Simulation summary

r2SCAN+rVV10 run on SnReSSe₃ in Pm, no. 6 finished: mean distance from the Re site to its first shell of neighbours = 2.418 Å